Calculated properties

1. BaSnHf₂O₆ [Pmm2]: r2SCAN formation energy -3.2 eV per atom
2. CrS [P63/mmc]: LDA (remark: not the ground state; doubtful: it relaxed to a cell whose proportions differ from the given one's by over 8%) formation energy -0.6 eV per atom; vs experiment: CrS (monoclinic, C2/c): formation enthalpy = -155.6 kJ/mol, or -0.8063 eV/atom (298 K)
3. Zn₂Cd₃Se₃Te₂ [R3m]: WC (remark: doubtful: it includes the strain energy of another functional's geometry) formation energy -0.4 eV per atom
4. Hg₃MgS₂Se₂ [Cmm2]: PET-MAD-S 1.6 (machine-learned potential) formation energy -0.6 eV per atom
5. CoPt₆Fe₅ [Cmmm]: r2SCAN (remark: doubtful: it includes the strain energy of another functional's geometry) formation energy -0.3 eV per atom
6. BaNbF₆ [Fm3̄m]: r2SCAN formation energy -3.6 eV per atom
7. SnGe3Te4 [Pmmm]: PET-OMAD-S (machine-learned potential) formation energy -0.1 eV per atom
8. Co₄NiAl₃ [P4mm]: r2SCAN formation energy -0.3 eV per atom
9. monoclinic barium bismuthate [C2/m]: MACE-MPA-0 (machine-learned potential) formation energy -2.0 eV per atom
10. Y2BiS2 [I4/mmm]: PBEsol formation energy -1.4 eV per atom
11. TaRu₂Co [Pmm2]: SevenNet-l3i5 (machine-learned potential) formation energy -0.2 eV per atom
12. Sr₃MgV₂O₉ [P3̄m1]: PBE+U formation energy -3.0 eV per atom
13. TiTe2 [P63/mmc]: HSE06+D3(BJ) (remark: doubtful: it includes the strain energy of another functional's geometry) formation energy -0.7 eV per atom; vs experiment: TiTe2 (P-3m1): formation enthalpy = -50.9 kcal/mol
14. PtSbS [P2₁3]: BEEF-vdW formation energy -0.4 eV per atom
15. MgCdZn₄P₄ [C2/m]: HSE06 (remark: doubtful: it includes the strain energy of another functional's geometry) formation energy -0.3 eV per atom
16. Zn3STe2 [I212121]: HSE06 formation energy -0.5 eV per atom